Calculated properties

BaSrMgP2 (Cmc21); phonons at Γ and the response to a field (r2SCAN+rVV10); low-frequency dielectric constant used as input to AMSET: 14.7; effective polar optical phonon energy ħω_po: 34 meV
Ag2MgGeTe4 (I-4); phonons at Γ and the response to a field (r2SCAN+rVV10); low-frequency dielectric constant used as input to AMSET: 11.7; effective polar optical phonon energy ħω_po: 21 meV
MgSb2Te4 (R-3m); phonons at Γ and the response to a field (r2SCAN+rVV10); low-frequency dielectric constant used as input to AMSET: 72.2; effective polar optical phonon energy ħω_po: 19 meV
BeCd4Se5 (I-4); phonons at Γ and the response to a field (r2SCAN); low-frequency dielectric constant used as input to AMSET: 10.0; effective polar optical phonon energy ħω_po: 26 meV
Ge3Mg2O8 (C2/m); phonons at Γ and the response to a field (r2SCAN); low-frequency dielectric constant used as input to AMSET: 9.3; effective polar optical phonon energy ħω_po: 82 meV
NaGaO2 (Pna21); phonons at Γ and the response to a field (r2SCAN); low-frequency dielectric constant used as input to AMSET: 6.2; effective polar optical phonon energy ħω_po: 65 meV